Calculations on the sublimation 1/3 Ag3(C5HF6N2)3(s) → AgC5F6HN2(g) (C5HF6N2 has SMILES FC(F)(F)c1cc(C(F)(F)F)[n-]n1) (molecular solid with P-1 symmetry, 2-formula-unit primitive cell, idealized ordered version of a disordered crystal) with PBE0-D4//rev-vdW-DF2 (remark: the same calculation in rev-vdW-DF2 missed its lab check on differences between like compounds) yield a sublimation energy at 0 K without ZPE of 245.3 kJ/mol and a ΔH_sub(298 K) of 237.6 kJ/mol.

With PBEsol on HSE06 geometries, we obtain for the Cd–Al complex (Cd_{Ga}–Al_{Ga}) in GaN (charge 0, spin 1/2, about Cs symmetry, nucleus: Ga with 4 N at 1.94 to 1.95 Å, 1.95 Å from the atom with the most spin) (remark: the isotropic part lacks core polarization) a Fermi contact term for ⁶⁹Ga of -44.1 MHz and an axial hyperfine coupling constant b of ⁶⁹Ga (with A∥ = a + 2b) of 1.72 MHz.

With r²SCAN+rVV10 on rescaled r²SCAN geometries, we obtain for S in an interstitial position in TaC (Fm-3m, no. 225) (most stable site: S substituting for C with the C atom pushed out, S with 1 C and 6 Ta neighbours, C atoms relaxed off their lattice sites, relative to gaseous S2) (remark: not checked against measurements; the small cell strains the interstitial, raising its energy) an energy of solution ΔE_sol (ZPE not included) of 6.25 eV and an energy of dissolution (r2SCAN ZPVE included) of 6.29 eV.

With DD-r²SCAN, we obtain for Ge on Al's site next to a vacancy of N in wurtzite AlN (P63mc) (net spin 1 μB at charge -1 and 0 μB at charge -2, in a metastable form at charge -1) (remark: one charge is never the lowest (negative U)) a (1-/2-) CTL above the VBM of 4.68 eV and a (1-/2-) CTL below the CBM of 1.97 eV.